First-principles data

* Mg2TeS (space group I-42d), electrons: r2SCAN+SOC maximum S²σ/τ at 300 K for abs(S) ≥ 100 μV/K 8.7 ×10¹⁰ W/(m K² s)
* BiSb3Te3S3 (space group #8), electrons: r2SCAN+SOC (remark: The undoped crystal's own electrons and holes change the coefficient by 10 μV/K or more up to 10¹⁹ per cm³ at 600 K and up to 10¹⁹ at 900 K, and the second set's often at heavier doping and lower temperature too. Those values hang on the gap, and on giving electrons and holes the same relaxation time. r2SCAN usually makes a gap too narrow. HSE06 gives these bands a gap of 0.27 eV) maximum S²σ/τ at 300 K for abs(S) ≥ 100 μV/K 2.0 ×10¹⁰ W/(m K² s), maximum S²σ/τ at 600 K for abs(S) ≥ 100 μV/K 7.5 ×10¹⁰ W/(m K² s), maximum S²σ/τ at 900 K for abs(S) ≥ 100 μV/K 25 ×10¹⁰ W/(m K² s)
* CuAuAl2Te4 (space group #82): r2SCAN and r2SCAN+rVV10 highest linear electro-optical (Pockels) coefficient 4.05 pm/V, largest EO figure of merit n³r 116 pm/V, maximum electro-optic figure of merit n³r/ε (ε along the field) 10.2 pm/V
* Pb2Se5 (space group #1): r2SCAN+SOC (remark: The undoped crystal's own electrons and holes change the coefficient by 10 μV/K or more up to 10¹⁸ per cm³ at 300 K, up to 10¹⁹ at 600 K and up to 10²⁰ at 900 K, and the second set's often at heavier doping and lower temperature too. Those values, of which some even have their sign reversed, hang on the gap, and on giving electrons and holes the same relaxation time. r2SCAN usually makes a gap too narrow. HSE06 gives these bands a gap of 0.59 eV) S (undoped, third-best conducting axis, 300 K) -9 μV K⁻¹, S (undoped, third-best conducting axis, 600 K) 188 μV K⁻¹, S (undoped, third-best conducting axis, 900 K) 135 μV K⁻¹